Calculated properties

Task: estimate the HSE06 result for Cr2TiS4 (Cm).
Answer: theoretical band gap 0.55 eV

Task: estimate the r2SCAN result for Y2Cr2Ge2C (C2/m).
Answer: Y 4d electron count per atom (filled states) 2.0, Cr 3d electron count per atom (filled states) 5.0, occupied Cr 3d band center relative to the Fermi level -2.36 eV, Ge 4s electron count per atom (filled states) 1.3, occupied Ge 4s band center relative to the Fermi level -9.16 eV and Ge 4p electron count per atom (filled states) 3.1

Task: estimate the r2SCAN result for ScMg2Au4Zn (R-3m).
Answer: ΔHf -0.57 eV/atom

Q: What does r2SCAN+rVV10 give for Rb2MnNp2Te6 (C2/m)?
A: The Mn 3d PDOS at EF (states/eV/Mn atom) is 0.36, the Np 6d PDOS at EF (states/eV/Np atom) is 0.14, the Np 5f PDOS at EF (states/eV/Np atom) is 1.16, the Te 5s PDOS at EF (states/eV/Te atom) is 0.009 and the Te 5p PDOS at EF (states/eV/Te atom) is 0.57.